First-principles data

According to r²SCAN molecular dynamics, a recoiling As atom in InGaAs2 (CuAu-ordered zinc blende structure, bonded to 2 Ga and 2 In, 144-atom cell at 0 K, kicked about 3° off [1-11], 5° from pointing at a bonded neighbour, on a line that passes 0.2 Å from the Ga atom 2.5 Å ahead) has a maximum PKA displacement at a recoil energy of 6.91 eV of 0.83 Å, a maximum PKA displacement at a recoil energy of 8.29 eV of 0.88 Å, a maximum PKA displacement at a recoil energy of 9.09 eV of 1.37 Å and a maximum PKA displacement at a recoil energy of 9.95 eV of 0.93 Å.
According to DD-PBE0 on HSE06 geometries, Si on Hf's site next to W on Hf's site in monoclinic HfO2 (P21/c) (charge +1, spin 1/2, about C1 symmetry, nucleus: W with 7 O at 1.91 to 2.22 Å, part of the defect and with the most spin) (remark: transition-metal guests' couplings missed their lab check; the orbital term is left out, and may be large; the isotropic part lacks core polarization) has an anisotropic ¹⁸³W hyperfine coupling constant b (A∥ = a + 2b) of -35.2 MHz.
According to PW6B95-D3(BJ)//ωB97X-D3(BJ), the reaction of GeCl2I2 with HI to form GeClI3 and HCl in the gas phase has a ΔH_rxn at 298 K of -12.5 kJ mol⁻¹.
According to r²SCAN+rVV10, a top Cr atom (originally bonded to 5 F) carrying 1 hfac (the surface has 1 F fewer) on fivefold-coordinated site on CrF3(01-12) (surface unit cell of 1.27 nm²) has a q_Bader(Cr) of 2.06 e, a summed ligand Bader charge of -0.58 e, a Δz of the Cr atom (positive outward) of 0.09 Å, a shortest Cr–surface bond length of 1.89 Å and a number of surface bonds retained by the Cr atom of 5.
According to rev-vdW-DF2, Ta(cyclo[CCHCHCHCH]) adsorbed on Si-terminated TaSi2(10-12) precovered with 11.8 Si per nm² (1.53 nm² surface supercell) has a net Bader charge of the adsorbate of 0.07 e, a ΔWF on adsorption of -0.39 eV and a highest unscaled harmonic adsorbate frequency ω_max of 3150 cm⁻¹.
According to PBEsol, the band of the bend of CH bonded to two C and Hf (the 5th highest in wavenumber of 5 such; 5 modes per cell) at the reacting site after the step N-H* + Hf(MeCp)2Me(OMe) → N-Hf(MeCp)2(OMe)* + CH4 on β-Si3N4(0001) surface terminated with 6.0 NH2 and 6.0 NH per nm² (1.5 nm² supercell) (remark: not checked against measurements; the product may have lower forms) has an IR band intensity per simulation cell (electric field along the surface normal) of 20 km/mol.
According to transition-state theory on PBEsol with r²SCAN+rVV10's prefactor, a single Sb adatom on Si(100)-(2×1), with one H on each dimer atom (remark: the same calculation in r2SCAN+rVV10 missed its lab check on barriers) has a jump rate per path in the next-easiest direction after the easiest at 25 °C of 2.7e-15 s⁻¹, a jump rate per path in the next-easiest direction after the easiest at 100 °C of 7.8e-10 s⁻¹, a jump rate per path in the next-easiest direction after the easiest at 250 °C of 0.0013 s⁻¹ and a jump rate per path in the next-easiest direction after the easiest at 400 °C of 3.7 s⁻¹.
At the HSE06-D3(BJ)//r²SCAN+rVV10 level, the reaction H2(g) + Cl* → H* + HCl(g) (exchange with a surface group; the two bonds swap partners) at a surface Si atom on otherwise H-covered 3C-SiC(001)-2×1 (H on an adjacent Si, 1.52 nm² surface cell) (remark: not checked against measurements) shows a ΔE‡ (from the adsorbed state) of 2.09 eV, a transition-state energy relative to the separated reactants of 2.04 eV and a barrier for the back reaction of the adsorbed products of 1.41 eV.